Compound; Symmetry; Theory; Magnetic moment [μ_B/atom]
Al2TeSe2; Cc; r2SCAN+rVV10; 0.00
Ag3(BF4)Te; P-43m; r2SCAN+rVV10; 0.00